{"compound": "Pt(111) with a terrace F coverage of 8.4 nm⁻²", "system": "etch step *PtF5 + *F → PtF6(g) (the Pt is an adatom, and takes F from the terrace), periodic surface cell, 1.07 nm² in area", "method": "r2SCAN+rVV10", "remark": "not checked against measurements; its electronic state is in doubt; the initial surface has a lower form; the open-shell product is less sure", "reaction energy with the separated products as the final state [eV]": 2.73}
{"compound": "CH3NH2* → CH2NH2* + H* on Ir(111)", "method": "optB88-vdW//rev-vdW-DF2", "remark": "not checked against measurements", "reaction energy E_rxn, non-interacting separate adsorbates [eV]": -0.10}
{"compound": "alpha-cristobalite SiO2 (101) surface, single silanol coverage 4.9 /nm²", "system": "reaction O-GaEt2* → O-GaHEt* + CH2=CH2 (β-hydride elimination; following O-H* + GaEt3 → O-GaEt2* + C2H6; the grafted Ga is bonded to one O and one OH of the surface), slab model with a 1.63 nm² lateral cell", "method": "ωB97M-V//r2SCAN+rVV10 with a CCSD(T) cluster correction", "remark": "not checked against measurements", "energy change of reaction, final state = separated products [eV]": 1.78, "reaction energy with products still adsorbed [eV]": 1.33, "desorption energy of the gas-phase product [eV]": 0.44}
{"compound": "reaction SiH4* → SiH3* + H* on Si-terminated CoSi2(111) precovered with 3.6 CO per nm²", "system": "slab area 1.12 × 10⁻¹⁴ cm² per cell", "method": "rev-vdW-DF2", "remark": "not checked against measurements", "reaction energy E_rxn, non-interacting separate adsorbates [eV]": -0.47}